DFT results

tetragonal (P42/nmc) ZrO2 with Ga on 6.25% of the cation sites and Nb on 6.25% of the cation sites, stress-free, one quasi-random Zr28Ga2Nb2O64 cell | r2SCAN (remark: not checked against measurements; the tetragonal cell is distorted, and is tetragonal only on average; the cell is held, and may deform if free) | mean optical dielectric constant: 5.06
HfO2 in the polar orthorhombic Pca2_1 structure with Y replacing 3.12% and Gd replacing 3.12% of the cations, charge-balanced by vacancies on 1.56% of the O sites, stress-free, Hf30YGdO63 SQS supercell, one configuration | r2SCAN (remark: not checked against measurements) | mean optical dielectric constant: 4.65
HfO2 in the polar orthorhombic Pca2_1 structure with La replacing 6.25% and Al replacing 6.25% of the cations, charge-balanced by vacancies on 3.12% of the O sites, stress-free, Hf28La2Al2O62 SQS supercell, one configuration | LDA (remark: not checked against measurements; the polar phase is strongly distorted) | mean optical dielectric constant: 5.00
P21/c ZrO2 with 6.25% of the cations replaced by Lu and 6.25% by Nb, stress-free, Zr28Lu2Nb2O64 SQS supercell, one configuration | PBEsol (remark: not checked against measurements) | mean optical dielectric constant: 5.37